DFT results

Formula, Symmetry, Functional, Volume [Å³/atom]
SiAsCl, "Pnnm, orthorhombic", r2SCAN+rVV10, 24.1